- gaseous GeCl(OH), name: chloro(hydroxo)germanium: binary-encounter-Bethe (BEB) theory on Hartree-Fock orbitals with an ωB97M-V threshold (remark: this method missed its lab check) peak value of the total electron ionisation cross-section Q$_{ion}$ 7.94 Å²
- α-Al2O3 (R-3c), Os on Al's site, charge +3, spin 1, about C1 symmetry, nucleus: O with 1 Os at 1.83 Å and 3 Al at 1.93 to 2.17 Å, 1.83 Å from the atom with the most spin: r²SCAN on HSE06 geometries (remark: the sign means little, as η is near 1) ¹⁷O quadrupole coupling constant -2.66 MHz
- Si–Si bond cleavage in the silicon cluster model SiH$_{3}$-SiH$_{3}$ by HF in water, 2 additional explicit water molecules, 1 M etchant, associative mechanism: LC-ωPBE-D3(BJ)/SMD//B3LYP-D4 (remark: this method missed its lab check; the change with temperature is unreliable) decadic logarithm of the Eyring–Polanyi rate per bond in s⁻¹ at 80 °C with etchant at 1 mol dm⁻³ -6.7
- cubic scandium sesquioxide, point defect $\mathrm{Ni_{i}}$: HSE06 (remark: a lower state may be missing; less sure for a partly filled d or f shell; a charge may not be stable; the carriers may be the host's own; the host's gap may be too narrow; this method missed its lab check) ε(4+/3+) − E$_{v}$ 0.23 eV, E$_{c}$ − ε(4+/3+) 5.49 eV
- the reaction HI* → H* + I* on Mo/Si-terminated tetragonal MoSi2(110): harmonic transition-state theory on rev-vdW-DF2 (remark: this method missed its lab check on barriers) base-10 logarithm of the forward reaction rate constant in s⁻¹ at 200 °C 11.7, base-10 logarithm of the forward reaction rate constant in s⁻¹ at 300 °C 11.9, base-10 logarithm of the forward reaction rate constant in s⁻¹ at 400 °C 12.0, log10(k$_{rev}$/s⁻¹) at 300 °C, per site at unit coverages 1.4, common logarithm of the reaction probability per molecule striking the surface from the gas at 300 °C 0.0
- reaction Ru(CH2CHCHCH2)(PhEt)* → Ru(CH2CHCHCH)(PhEt)* + H* on Ru(0001) precovered with 7.5 CO per nm², 1.59 nm² cell, PhEt: ethylbenzene: harmonic transition-state theory on r²SCAN+rVV10//rev-vdW-DF2 (remark: the same calculation in rev-vdW-DF2 missed its lab check on clean surfaces' barriers; an adsorbate's ring lies on the surface, and has nearly left its metal; an adsorbed state may be short-lived; may be too fast, as any rise to the separated fragments isn't counted) base-10 logarithm of the forward reaction rate constant in s⁻¹ at 200 °C 10.0, base-10 logarithm of the forward reaction rate constant in s⁻¹ at 300 °C 10.7, base-10 logarithm of the forward reaction rate constant in s⁻¹ at 400 °C 11.2
- gaseous CrO2Et2, name: diethyldioxochromium: G0W0@ωB97X-D3(BJ)//ωB97X-D3(BJ) (remark: not checked against measurements) E$_{B}$ of occupied level 13 (numbered from the HOMO, degenerate levels grouped) 14.8 eV, E$_{B}$ of occupied level 14 (numbered from the HOMO, degenerate levels grouped) 14.8 eV, E$_{B}$ of occupied level 15 (numbered from the HOMO, degenerate levels grouped) 15.9 eV, E$_{B}$ of occupied level 16 (numbered from the HOMO, degenerate levels grouped) 20.5 eV, E$_{B}$ of occupied level 17 (numbered from the HOMO, degenerate levels grouped) 24.3 eV, E$_{B}$ of occupied level 18 (numbered from the HOMO, degenerate levels grouped) 28.0 eV
- 4H-carborundum, pair made of a vanadium-for-silicon substitution and a gallium-for-silicon substitution, most favourable atomic arrangement for each defect charge: DD-r²SCAN (remark: the pair may not be bound; not checked against measurements) relaxation volume (charge state -2, electron reservoir at the VBM) 11.1 Å^3, ΔV$_{rel}$ (q = -2, E$_{F}$ = E$_{C}$) 10.1 Å^3, strain derivative of the defect formation energy, dE_f/dε, for biaxial tension in the (001) plane, q = -2, E$_{F}$ at the VBM -274 meV/%, first derivative of the defect formation energy with respect to tensile strain, [100] uniaxial stress, q = -2, Fermi level pinned at the top of the valence band -109 meV/%
- zinc-blende GaP (F-43m), Te on P's site next to a vacancy of P, charge +1, spin 1/2, about C1 symmetry, nucleus: P with 4 Ga at 2.35 to 2.38 Å, 2.38 Å from the atom with the most spin: r²SCAN on HSE06 geometries (remark: this charge is never the stable one; the isotropic part lacks core polarization) isotropic ³¹P hyperfine coupling constant 95.0 MHz, anisotropic part of the ³¹P hyperfine tensor, (A∥ − a$_{iso}$)/2 14.6 MHz
- carbon (C) (Fd-3m), point defect $\mathrm{Pt_{C}}$, most favourable atomic arrangement for each defect charge: HSE06 (remark: the spin is unsure) ε(0/-) − E$_{v}$ 3.81 eV, pressure coefficient of ε(0/-1) − E$_{V}$ 5 meV/GPa, pressure coefficient of the (0/-1) transition level relative to the conduction band, as depth below the CBM 0 meV/GPa
- hydroxyl-terminated hexagonal La$_{2}$O$_{3}$(0001) with a surface OH density of 10.0 nm⁻², surface O atom (bonded to 2 H and 2 La; donating an H bond to O; 0.2 Å above the adsorbate-free surface's top heavy atom) beside reacted B2H6 (rearranged), surface coverage 0.83 nm⁻²: r²SCAN ΔSCF on r²SCAN+rVV10 geometries (remark: its lab check passed, but had no case like this; one of several forms of this termination; the surface is metastable, as it has a lower form; the substrate's O line converged slowly; other products may be lower) initial-state part of BE(O 1s) − BE(substrate O 1s) 2.33 eV
- Mg on Ga's site with added H near the interface of Si3N4 on the polar faces of Al0.25Ga0.75N, in the Al$_{0.25}$Ga$_{0.75}$N layer, 3.1 Å from its metal-polar (0001) boundary with Si$_{3}$N$_{4}$ (interface 1): HSE06 (remark: one site in one model; its depth differs with its charge; not checked against measurements) passivation reaction energy E$_{r}$ (products minus reactants) using H$_{2}$ molecules as the reference, with the Fermi level halfway between the Al$_{0.25}$Ga$_{0.75}$N band edges -1.39 eV
- Pt (Fm-3m), Hf on Pt's site at the 1/2⟨110⟩ 60° dislocation, Burgers vector 1/2⟨110⟩, line along ⟨110⟩, glide plane (111), one defect per 8.3 Å of line: PBEsol nearest-neighbor distance of Hf in the bulk 2.75 Å, Lowdin charge of Hf, bulk 0.02 e
- amorphous In-Zn oxide (In:Zn = 1:2), O atom (bonded to 1 In and 3 Zn; 3.37 Å from the defect) at interstitial H (charge -1; as H on metal; nearest metals Zn at 1.6 Å, Zn at 1.8 Å, Zn at 2.5 Å, In at 2.9 Å and Zn at 3.3 Å): HSE06 on r²SCAN geometries (remark: such values missed their lab check; a learned potential made the glass; usually not the lowest form at this charge) C_Q (e²qQ/h) of ¹⁷O -3.13 MHz
- α-cristobalite SiO2(101) with 4.9 NH2 per nm², etch step (*O)3Si(NH2) + HF(g) + HF(g) → (*O)3SiF + HF(g) + NH3(g) (HF replacing NH2, with a second HF as the proton's relay), 1.63 nm² cell: HSE06-D3(BJ)//r²SCAN+rVV10 (remark: r2SCAN+rVV10 missed its lab check on barriers; the surface is metastable, as it has a lower form) energy barrier from the adsorbed reactants to the transition state 0.69 eV, saddle-point energy relative to the separated-reactant asymptote -0.71 eV, reverse barrier from the adsorbed products 0.71 eV, ΔE$_{overall}$ (maximum of later-state minus earlier-state energy, incl. desorption) 0.80 eV
- V_O + N near the interface of a-SiO$_{2}$ on a-InGaZnO$_{4}$, 1.2 angstroms inside the InGaZnO$_{4}$ (amorphous) from interface 2: TASK (remark: one site in one model; one charge is only metastable; the defect moves or rebonds away from this site; includes a wider rearrangement of the stack; an unsure charge correction; its depth differs with its charge; the same calculation in HSE06 missed its lab check) (+4/+3) charge transition level above the VBM of amorphous InGaZnO$_{4}$ 3.55 eV
- Ir(111) surface, no adsorbates or surface termination groups, reaction TiCl4 → TiCl3* + Cl* (dissociative adsorption), cell cross-section 1.02 nm² parallel to the surface: RPBE//r²SCAN+rVV10 (remark: r2SCAN+rVV10 missed its lab check on barriers; a lower path may exist) activation barrier from the adsorbed state 0.34 eV, ΔE$_{TS}$ with reactants at infinite separation as reference 0.31 eV, ΔE‡_rev 0.14 eV
- splitting of a free TaCl$_{2}$Br$_{3}$ molecule into neutral TaClBr$_{3}$ and Cl fragments: CCSD(T)//ωB97X-D3(BJ) (remark: not checked against measurements) bond dissociation energy at 0 K 3.51 eV
- bilayer of H-WSTe (S-W-Te from the bottom) on H-WSTe (Te-W-S from the bottom) in AbA BaB stacking, stacking listed bottom to top, anions in uppercase: r²SCAN+rVV10 (remark: not checked against measurements) interlayer distance between facing atomic planes 3.093 Å, wavenumber of the rigid-layer shear mode 13.3 1/cm, rigid-layer LBM frequency 27.1 1/cm
- clean m-HfO$_{2}$(001), surface Hf atom (bonded to 6 O, and to Cl of the adsorbate; 1.2 Å below the adsorbate-free surface's top heavy atom) beside intact adsorbed BCl3, surface coverage 0.95 nm⁻²: r²SCAN on r²SCAN+rVV10 geometries (remark: the surface is metastable, as it has a lower form; at best metastable, as a reacted form is lower; a bond of the surface opens) Q$_{Bader}$ of Hf (ground state) 2.63 e, Bader charge on Hf in the core-hole state, including the charge of the hole 2.77 e
- gaseous Ag(O2CH), name: (formato)silver: binary-encounter-Bethe (BEB) theory on G0W0 levels//ωB97X-D3(BJ) (remark: not checked against measurements) electron-impact total ionization cross section (TICS) at 70 eV 11.1 Å², electron-impact total ionization cross section (TICS) at 100 eV 11.3 Å², electron-impact total ionization cross section (TICS) at 200 eV 9.69 Å², electron-impact total ionization cross section (TICS) at 500 eV 6.10 Å², electron-impact total ionization cross section (TICS) at 1000 eV 3.80 Å²
- zirconium boride (ZrB$_{2}$) (P6/mmm), bound O–vacancy pair, with the vacancy on the B site,: PBEsol on rescaled r²SCAN geometries (remark: not checked against measurements) log10 of the vacancy concentration per host atom required to trap 50% of the O at 100 °C -44.8, log10 of the vacancy concentration per host atom required to trap 50% of the O at 400 °C -25.0, log10 of the vacancy concentration per host atom required to trap 50% of the O at 800 °C -15.8
- gas-phase ligand-exchange reaction TiH$_{2}$Cl$_{2}$ + SiH$_{4}$ → TiH$_{3}$Cl + SiH$_{3}$Cl: PBE0-D3(BJ)//ωB97X-D3(BJ) (remark: not checked against measurements) enthalpy change of the reaction at 298 K 123.2 kJ/mol
- amorphous In-Ga-Zn oxide (In:Ga:Zn = 1:1:4), O atom (bonded to 2 In, 1 Ga and 1 Zn; 3.94 Å from the defect) at an O vacancy holding one H (charge -1; as H on metal; the missing O was bonded to 1 Ga and 2 Zn; nearest metals Zn at 1.4 Å, Ga at 1.8 Å, Zn at 2.0 Å, Zn at 3.4 Å and In at 3.6 Å): r2SCAN (remark: not checked against measurements; a learned potential made the glass; it may ionize in a larger cell; metals trap two of the electrons, and in HSE06 such forms are almost never as stable as charge +1; without the cell's charged background, about 0.2 eV higher per unit of positive charge; with the core hole its sign may differ) initial-state O 1s binding energy relative to the average for oxygen in the defect-free film 0.50 eV, O 1s binding energy shift in the initial-state approximation, relative to the same atom without the defect -0.05 eV
- surface-bound CH$_{3}$CH$_{2}$CH$_{2}$N(CH$_{3}$)CH$_{3}$ on aluminum-terminated Ni$_{2}$Al$_{3}$(10-11): r²SCAN+rVV10//rev-vdW-DF2 (remark: the same calculation in rev-vdW-DF2 missed its lab check) adsorption energy ΔE$_{ads}$ (exothermic negative) -1.23 eV, ΔE$_{f}$ (vs. CH$_{4}$(g), NH$_{3}$(g), H$_{2}$(g)) 3.11 eV
- vanadium solute at the Σ11[1-10](113) symmetrical tilt grain boundary in face-centered cubic copper, substitutional at the most compressed Cu site, one solute per 0.85 nm²: r2SCAN (remark: this method missed its lab check) E$_{seg}$ relative to a substitutional site in bulk Cu (negative if bound) 0.02 eV
- ZB indium monophosphide, $\mathrm{V_{P}}$–$\mathrm{Mg_{In}}$ complex, most favourable atomic arrangement for each defect charge: r2SCAN lowest of the three principal elastic dipole components, charge +2, Fermi level pinned to the VBM (positive = lattice dilation) 7.8 eV, intermediate principal component of the defect elastic dipole in charge state +2, Fermi energy at the valence-band maximum, positive for a defect that expands the host 9.9 eV, largest principal elastic dipole component, q = +2, Fermi level referenced to and set at the VBM (positive sign for lattice dilation) 9.9 eV
- SiO$_{2}$/4H-SiC(1-100), Si atom (bonded to 4 O at 1.58 to 1.81 Å; 3.9 Å from the defect's centre; 3.0 Å into the amorphous SiO2 from the interface) at an O vacancy (charge +1; spin moment 1 μB; 4.6 Å into the amorphous SiO2 from the interface) in a stack: PBEsol ΔSCF on HSE06 geometries (remark: atoms' shifts narrowly missed their lab check; one small model of the interface; atoms move off their sites; the frozen core made Si's shifts 12% too large in test molecules; includes this model's interface dipole; not converged with the cell's size) ΔE$_{init}$(Si 2p) relative to the mean binding energy inside defect-free 4H-SiC 2.06 eV
- bixbyite yttrium sesquioxide, $\mathrm{F_{O}}$–$\mathrm{Al_{Y}}$ complex, charge state -1, C1 symmetry: HSE06 at r²SCAN's lattice (remark: the structure may be metastable in r2SCAN) average distance between the defect Al atom and 3 neighboring O atoms 1.841 Å, average distance between the defect F atom and 2 neighboring Y atoms 2.270 Å
- interstitial H near the interface of Si2N2O on Si(001), 1.0 Å into the Si from interface 1, bonded to 1 Si at charge +1, bonded to 1 Si at charge -1, Fermi level at the VBM of Si, against H2 molecules: r2SCAN (remark: one site in one model; includes a wider rearrangement of the stack; not checked against measurements) formation energy for a defect charge of +1 -1.63 eV
- 2H-molybdenum(IV) selenide, point defect $\mathrm{Co_{Mo}}$: r²SCAN+rVV10 with HSE06 band edges (remark: such peaks were too low in GaN; this method missed its lab check on levels) emission maximum assuming radiative hole capture by a center of charge -2 0.98 eV
- missing O atom with 2 Y in place of 2 of its Hf neighbours near the interface of monoclinic HfO$_{2}$(001) on amorphous SiO$_{2}$, 0.2 Å from interface 1 in m-HfO$_{2}$: TASK (remark: one site in one model; the defect moves or rebonds away from this site; the same calculation in HSE06 missed its lab check) 0/-2 transition energy with respect to the valence-band top of monoclinic HfO$_{2}$ 4.93 eV